Calculated properties

compound, theory, result
oxygen chemisorbed on a one-atom-thick vanadium overlayer on the (110) face of tungsten, PET-MAD (a learned potential), "ΔE_ads(O, θ = 1/4 ML) -6.31 eV; differential Ead of O (θ from 1/4 to 1/2 ML) -5.96 eV; energy of adsorption of additional oxygen from 1/2 up to 1 monolayer coverage -5.03 eV; perpendicular O vibrational frequency at 1/4 ML 497 cm⁻¹"
atomic oxygen on a -5% strained Os(0001) surface, PET-MAD (a learned potential), "ΔE_ads(O, θ = 1/4 ML) -2.93 eV; differential Ead of O (θ from 1/4 to 1/2 ML) -2.78 eV; energy of adsorption of additional oxygen from 1/2 up to 1 monolayer coverage -2.01 eV; perpendicular O vibrational frequency at 1/4 ML 557 cm⁻¹"
oxygen on a monolayer of Pt on Ag on Pd(111), HSE06 (VASP), "ΔE_ads(O, θ = 1/4 ML) -0.802 eV; differential Ead of O (θ from 1/4 to 1/2 ML) 0.182 eV; energy of adsorption of additional oxygen from 1/2 up to 1 monolayer coverage 1.57 eV; ΔWF at 1/4 ML coverage -0.12 eV"
oxygen on a monolayer of Ni on Cu(111) at -2% strain, the mean of r2SCAN and BEEF-vdW, "ΔE_ads(O, θ = 1/4 ML) -2.53 eV; differential Ead of O (θ from 1/4 to 1/2 ML) -1.51 eV; energy of adsorption of additional oxygen from 1/2 up to 1 monolayer coverage 0.0674 eV; ΔWF at 1/4 ML coverage 0.74 eV; perpendicular O vibrational frequency at 1/4 ML 504 cm⁻¹; surface–subsurface layer swap energy with adsorbed O 0.33 eV/atom"
atomic oxygen on a -3% strained Pd(111) surface, "r2SCAN (our DFT code, free layers: 2, k points: 12, layers: 4)", "ΔE_ads(O, θ = 1/4 ML) -1.33 eV; differential Ead of O (θ from 1/4 to 1/2 ML) -0.45 eV; energy of adsorption of additional oxygen from 1/2 up to 1 monolayer coverage 1.04 eV; ΔWF at 1/4 ML coverage 0.52 eV; perpendicular O vibrational frequency at 1/4 ML 494 cm⁻¹"
atomic oxygen on a -4.8% strained V(110) surface, r2SCAN (VASP), "ΔE_ads(O, θ = 1/4 ML) -5.25 eV; differential Ead of O (θ from 1/4 to 1/2 ML) -4.23 eV; energy of adsorption of additional oxygen from 1/2 up to 1 monolayer coverage -3.08 eV"
oxygen adsorbed on -4.9%-strained Li(110) with a subsurface Ag layer, PET-MAD (a learned potential), "ΔE_ads(O, θ = 1/4 ML) -5.65 eV; differential Ead of O (θ from 1/4 to 1/2 ML) -4.75 eV; energy of adsorption of additional oxygen from 1/2 up to 1 monolayer coverage -1.96 eV; perpendicular O vibrational frequency at 1/4 ML 257 cm⁻¹"
oxygen adsorbed on -4.8%-strained Mg(0001) with a subsurface Ru layer, PET-MAD (a learned potential), "ΔE_ads(O, θ = 1/4 ML) -5.39 eV; differential Ead of O (θ from 1/4 to 1/2 ML) -4.85 eV; energy of adsorption of additional oxygen from 1/2 up to 1 monolayer coverage -4.00 eV; perpendicular O vibrational frequency at 1/4 ML 394 cm⁻¹"